Computed values

A Te_P-Si_Ga pair in GaP (gallium(III) phosphide) (charge +1, spin 1/2, about C3v symmetry, nucleus: Ga with 4 P at 2.35 to 2.37 Å, 3.35 Å from the atom with the most spin, mean of 3 alike) was studied in HSE06 hybrid DFT (remark: this charge is never the stable one; the isotropic part lacks core polarization), where its ⁶⁹Ga isotropic hyperfine coupling equals 70.2 MHz and its dipolar hyperfine coupling T(⁶⁹Ga) (A∥ = A_iso + 2T) equals 0.92 MHz.

Within r2SCAN on HSE06 geometries, a Liᵢ-C_Si pair in quartz (silicon dioxide) (space group P3₂21, no. 154) (charge 0, spin 1/2, about C1 symmetry, nucleus: O with 1 C at 1.35 Å and 1 Si at 1.64 Å, 1.35 Å from the atom with the most spin) is found to have an electric quadrupole interaction constant eQV_zz/h of O-17 of -9.35 MHz and an integrated spin magnetization in the atom's Voronoi volume of 0.090 electrons.